Calculated properties

α-cristobalite SiO2(101) with a single-silanol density of 4.9 nm⁻², band of the antisymmetric Si-N stretch of N bonded to two C and Si (mixed with the symmetric N-C stretch of CH3 bonded to N; one mode per cell) at the reacting site after the step O-SiMe3* + SiH(NMe2)3 → O-SiH(NMe2)2* + SiMe3(NMe2) (earlier: SiMe3(NMe2) binds at O-H and loses NMe2 as HNMe2), 1.6 nm² surface cell by rev-vdW-DF2 (remark: such values missed their lab check in r2SCAN+rVV10; the product may have lower forms; less sure, as it couples to atoms that were held) -> harmonic wavenumber 685 cm-1